[HSE06] 4H-SiC, F_C–As_Si, 4H polytype, charge +1, spin 1/2, on the hexagonal site of Si and the quasi-cubic site of C, about C1 symmetry, nucleus: As with 3 C at 1.96 to 2.00 Å, part of the defect, 3.16 Å from the atom with the most spin (remark: the isotropic part lacks core polarization; in a test radical the isotropic part was over 25% off the all-electron value): A_iso(⁷⁵As) = 794 MHz, axial component T of the As-75 hyperfine tensor (A∥ = a_iso + 2T) = 22.8 MHz
[LDA on rescaled PBEsol geometries] Cu [Fm-3m], Co solute atom at the (111) surface, Co_ad attached to the A step, unreconstructed (557) vicinal with 12.4 Å wide terraces, step coverage 1 Co per 7.6 Å: local magnetic moment on Co = 1.6 μ_B
[r2SCAN molecular dynamics] MoS₂ (monolayer), one impact of a neutral 5 eV O atom, incident along the normal, aimed at a point 0.1 Å from the highest Mo atom, on a line that passes 1.77 Å from S at the top and 1.80 Å from S at the top, slab at 0 K (remark: not checked against measurements; one trajectory, not a mean): relaxed depth of the O that stays below the host's highest atom, negative above it = -1.4 angstrom, number of ruptured slab bonds left unhealed between the remaining atoms after relaxation = 0.00
[ωB97M-V/SMD//B3LYP-D4 with 12 explicit outer waters and a learned potential's vibrations] aqueous conversion of [Hf(C6H4O2)2(OH)(H2O)2]⁻ (pentagonal bipyramidal, singlet, ligand bound by 4 phenolic O) to [Hf(C6H4O2)(C6H5O2)(OH)2(H2O)]⁻ (octahedral, singlet, ligand bound by 3 phenolic O, protonated at phenolic O), balanced by liquid water; ligand, in any protonation state: catecholate (remark: not checked against measurements; unsure by about 10 kJ/mol): standard-state Gibbs free energy change (25 °C) = 36.0 kJ mol⁻¹
[r2SCAN with HSE06 band edges + a polaron self-interaction correction] ordered In₀.₅Al₀.₅P [P-4m2], Ba_Al center, under the most favourable growth conditions for the dopant, Δμ_Ba = -2.41 eV and Δμ_Al = -1.19 eV relative to the elemental phases (remark: not converged with the cell's size; not checked against measurements): formation energy (charge 0, Fermi level at VBM) = 3.06 eV
[HSE06] substitutional nitrogen (N_O) near the interface in an amorphous HfO₂-on-In₂O₃ stack, both layers amorphous, z = 2.3 Å into amorphous In₂O₃, with z = 0 at interface 1 (remark: one site in one model; the glass itself may hold the carrier; includes a wider rearrangement of the stack; an unsure charge correction; its depth differs with its charge; this method missed its lab check): E(+7/+5) − EV, with EV of amorphous In₂O₃ = 1.10 eV
[B2GP-PLYP-D3(BJ)//ωB97X-D3(BJ)] gas-phase dissociation CoCp(chd) → Co(chd) + Cp, chd: 1,3-cyclohexadiene (remark: not checked against measurements; the double hybrid and the other functionals disagree; a ground state's spin is unsure; spin-contaminated): D_0 = 5.93 eV
[r2SCAN ΔSCF] monoclinic ZrO2 [P21/c], Hf on Zr's site next to Mg on Zr's site, charge 0, atom: Hf with 7 O at 2.05 to 2.26 Å, part of the defect (remark: such values missed their lab check, which had only other elements; the frozen core may make Hf's shifts 10 to 20% too large): Hf 4f core-level binding energy shift relative to substitutional Hf on the Zr site in charge state 0 = -0.14 eV, Hf 4f BE shift due to initial-state effects, relative to the Hf-on-Zr defect at q = 0 = -0.15 eV, final-state relaxation contribution to the Hf 4f BE shift (reference: Hf on the Zr sublattice at charge 0) = 0.01 eV
[r2SCAN+rVV10//rev-vdW-DF2] Al-terminated NiAl(100) surface reaction Cp → cyclo[CCHCHCHCH] + H (all species adsorbed) (remark: not checked against measurements): ΔE_rxn (species adsorbed separately) = 0.15 eV
[ωB97X-D3(BJ)] gaseous PdCl2(cod)⁺, doublet, cation of: dichloro(1,5-cyclooctadiene)palladium: Pd(center)–Cl(ligand) distance = 2.292 angstrom, min. Pd-C distance (centre to ligand) = 2.190 angstrom, longest Pd–C distance from the central atom to a ligand = 2.208 angstrom, Cl–Pd–Cl angle = 67 deg, Cl-Pd-cod angle = 146 degrees
[HSE06] sinoite (Si₂N₂O), Hf hopping between interstitial positions, path: the lowest for long-range travel along one line, charge +2 (remark: not checked against measurements): activation energy for migration = 1.27 eV, pressure derivative of the migration barrier, dE_m/dP = 4.0 Å^3
[DD-PBE0 on HSE06 geometries] GaN, Sn_Ga–Fe_Ga, charge 0, spin 2, about Cs symmetry, nucleus: Sn with 4 N at 2.00 to 2.07 Å, part of the defect, 3.25 Å from the atom with the most spin (remark: the isotropic part lacks core polarization): Fermi contact term of the ¹¹⁹Sn hyperfine interaction = 10.7 MHz, axial component b of the tin-119 hyperfine tensor (A∥ = A_iso + 2b) = -0.83 MHz
[HISS] an O vacancy in amorphous Sn-Zn oxide (Sn:Zn = 2:1), 12 sampled sites that can trap electrons, Fermi level at the conduction band minimum (remark: a learned potential made the glass; not checked against measurements): site fraction with stable q = +2 = 58 %, site fraction with stable q = 0 = 42 %
[HSE06] zinc blende ZnS, V_S–Ag_Zn, lowest-energy structure taken separately for each charge (remark: not checked against measurements): Ω_rel for q = -1 with EF at the valence-band maximum = -23.2 Å^3, defect relaxation volume in charge state -1 at EF = E_CBM = -33.3 Å^3, biaxial strain coefficient of the formation energy ((001) plane, tensile strain positive) in charge state -1, Fermi energy at the valence-band maximum = 89 meV/%, strain derivative of the defect formation energy for uniaxial stress along [110] (tensile strain positive), charge state -1, EF at the VBM, minimum over defect orientations = 38 meV/%, maximum strain derivative of the defect formation energy over orientations, uniaxial tension along [110], charge state -1, Fermi level at the VBM = 53 meV/%
[ωB97X-D3(BJ)] reactant complex of the gas-phase protolysis Cu(dmap)2 + HN(CH3)2 → Cu(N(CH3)2)(dmap) + Hdmap, doublet; Hdmap: 1-dimethylamino-2-propanol, dmap: 1-dimethylamino-2-propoxide: molar entropy at 298 K and 1 bar referenced to the isolated reactants = -169.6 J/(mol K), Hirshfeld fragment charge (first reactant) = -0.10 e, α minus β electron population on the first reactant's atoms = 0.98
[PBEsol ΔSCF on r2SCAN+rVV10 geometries] clean m-HfO₂(001), surface Hf atom (bonded to 5 O and H, and to C of the adsorbate; 0.8 Å below the adsorbate-free surface's top heavy atom) beside intact adsorbed GaMe3, θ = 0.95 nm⁻² (remark: its lab check passed, but had no case like this; the surface is metastable, as it has a lower form; less sure for a transition metal in a compound): ΔBE(Hf 4f7/2) vs. the substrate peak = 0.03 eV
[ωB97M-V//r2SCAN+rVV10] (100) LiF surface, reaction Li(tfac)* → Li vacancy + Li(tfac)(g) (tfac = trifluoroacetylacetonate) at a top Li atom (originally bonded to 5 F), 1.18 nm² supercell (remark: not checked against measurements): desorption energy of the volatile etch product = 2.35 eV
[r2SCAN+rVV10] yttrium and hydrogen co-doped monoclinic HfO₂ (P21/c) with cation-site and anion-site dopant fractions of 3.12% and 1.56% respectively, no applied stress, one SQS realization with cell contents Hf₃₁YO₆₃H (remark: not checked against measurements): energy referenced to the polar Pca21 structure = -40.5 meV per formula unit
[LDA] monoclinic (P21/c) ZrO2 with In on 6.25% of the cation sites and compensating vacancies on 1.56% of the O sites, clamped to the polar phase's (001) plane at -2% biaxial strain, in its own lowest orientation, one quasi-random Zr30In2O63 cell (remark: not checked against measurements): energy above the polar Pca2_1 film = -25.8 meV per formula unit
[transition-state theory with Eckart tunneling on r2SCAN-D4//ωB97X-D3(BJ)] gas-phase abstraction Pt(CH3)2(cod) + O → Pt(cyclo[CH2CH2CHCHCH2CHCHCH])(CH3)2 + OH, cod: 1,5-cyclooctadiene (remark: not checked against measurements; overstated, as the saddle lies below the reactants): log10 of the high-pressure-limit rate constant (cm³ molecule⁻¹ s⁻¹) at 100 °C = -9.2, log10 of the high-pressure-limit rate constant (cm³ molecule⁻¹ s⁻¹) at 200 °C = -9.2, log10 of the high-pressure-limit rate constant (cm³ molecule⁻¹ s⁻¹) at 300 °C = -9.2, log10 of the high-pressure-limit rate constant (cm³ molecule⁻¹ s⁻¹) at 400 °C = -9.1
[r2SCAN+rVV10] Mo(CO)6 adsorbed on fluorinated wurtzite ZnO(10-10), with 11.9 F per nm², coverage 0.75 per nm², intact (remark: the surface is metastable, as it has a lower form): deformation energy of the surface = 0.08 eV, adsorbate preparation energy = 0.02 eV, adsorbate-slab interaction energy, excluding deformation energies = -0.85 eV, nonlocal dispersion contribution to the adsorption energy = -0.49 eV
[DD-PBE0 on HSE06 geometries] GaAs, V_Ga–As_Ga, charge 0, spin 1/2, about C1 symmetry, nucleus: As with 3 Ga at 2.43 to 2.46 Å, with the most spin (remark: probably depends on the cell's size): Voronoi atomic spin population ρ = 0.378 electrons
[binary-encounter-Bethe (BEB) theory on G0W0 levels//ωB97X-D3(BJ)] gaseous Si2H5Cl, name: chlorodisilane (remark: not checked against measurements): electron energy at the ionization cross section maximum = 62 eV
[HSE06 on r2SCAN geometries] In-Ga-Zn oxide (amorphous, 2:3:1 metal atomic ratio), O atom (bonded to 3 In and 1 Ga; 2.72 Å from the defect) at interstitial H (charge +1; as a hydroxyl; nearest metals Ga at 2.5 Å, Zn at 2.6 Å, Zn at 2.8 Å, In at 2.9 Å and In at 2.9 Å) (remark: such values missed their lab check; a learned potential made the glass): nuclear quadrupole coupling constant C_Q of ¹⁷O = 0.74 MHz
[r2SCAN] Al-site P at the commensurate IrAl(110)/TaN(0001) heterointerface, with TaN in the WC structure type and Ta-terminated, energetically preferred site, 1.14 nm² of interface per solute atom, 9:16 surface cells matched at 5.9°, mismatch strain of -0.4% and -4.2% taken up by TaN (remark: an idealized interface, with no sites tried inside the TaN): r_min(P–Ir) measured from the solute = 2.38 angstrom, r_min(P–Ta) measured from the solute = 2.49 angstrom, r_min(P–Al) measured from the solute = 3.00 angstrom, QTAIM charge of the P solute = -0.38 e, Voronoi volume of the P solute = 13.7 Å^3
[harmonic transition-state theory on rev-vdW-DF2] reaction Ta(CH₃)₃Cl₂* → Ta(CH₃)₃Cl* + Cl* on Al-terminated Al₃Ta(110) precovered with 7.2 Cl per nm², supercell area of 1.4 nm² (remark: this method missed its lab check on clean surfaces' barriers; the layer has a lower arrangement that the search missed; the barrier may be far too high, as the path may not begin at the reactant's lowest pose; the surface itself rearranges; counts from the reactant's rearranged layer; may include a further rebuilding of the surface; only an estimate, as no saddle converged; may be too fast, as any rise to the separated fragments isn't counted): log10 γ (reaction probability per gas-phase collision with the surface, no blocking by the layer, 300 °C) = -12.2
[HSE06 on r2SCAN geometries] amorphous In-Ga oxide (In:Ga = 2:1), O atom (bonded to 4 In at 2.10 to 2.38 Å), defect-free, quenched sample 7 (remark: such values missed their lab check; a learned potential made the glass): nuclear quadrupole coupling constant C_Q of ¹⁷O = -3.18 MHz
[r2SCAN] VN [Fm-3m], tensile axis ∥ [100], all other σij = 0 (remark: in r2SCAN the structure is unstable, or nearly so, even before it's strained; run without spin, though a magnetic state lies lower at the highest stress): interatomic distance of the most elongated V-N neighbor pair at 12.5% strain in tension = 2.306 angstrom, interatomic distance of the most elongated V-N neighbor pair at 15% strain in tension = 2.357 angstrom, interatomic distance of the most elongated V-N neighbor pair at 17.5% strain in tension = 2.408 angstrom, interatomic distance of the most elongated V-N neighbor pair at 20% strain in tension = 2.460 angstrom
[HSE06] O vacancy near the interface of Hf₀.₅Zr₀.₅O₂/SiO₂ on Si(001), 1.7 Å from interface 2 (first SiO₂/Hf₀.₅Zr₀.₅O₂ interface), on the a-Hf₀.₅Zr₀.₅O₂ side, 3 Hf in the site's coordination shell (remark: one site in one model; a metastable level; not converged with the cell's size; a lower structure may be missing; this method missed its lab check; includes rebonding): vertical trap level ET − EV(Si) for charge +2 → +1 = 2.08 eV, relaxation energy after the vertical transition from charge +2 to +1 = 1.36 eV, offset ΔQ of the potential energy minima in the configuration coordinate diagram, +2/+1 = 9.3 amu^½ Å
[r2SCAN] zinc blende Si₀.₅Ge₀.₅, Oᵢ–P_Ge, an ordered alloy, charge +1, Cs symmetry, local vibrational mode: the 3rd highest of 7, mainly a stretch of Si-P: harmonic wavenumber ν̃ = 461 cm-1, harmonic mode frequency ω (64-site supercell, Brillouin zone sampled at one point) = 457 cm-1, harmonic wavenumber for ²⁸Si → ³⁰Si substitution at a site 2.29 Å from the P atom of the defect = 456 cm-1
[rev-vdW-DF2] elementary step Al(CH₃)₂* + RuF₅* → Al(CH₃)₂F* + RuF₄* on Al/Ru-terminated RuAl(110) (remark: this method puts whole depositions too far uphill): ΔE_rxn (species adsorbed separately) = -1.58 eV
[r2SCAN ΔSCF on r2SCAN+rVV10 geometries] bare In0.5Ga0.5As(110), O atom (bonded to Ru, and to As and In of the surface) of intact adsorbed RuO4, coverage 0.69 per nm² (remark: its lab check passed, but had no case like this; the alloy is an ordered stand-in; a bond of the surface opens; less sure, as electrons probably drifted into a level that the hole pulls down): O 1s binding energy (referenced to the vacuum level of the adsorbate-free surface, calibrated to one measured line) = 535.97 eV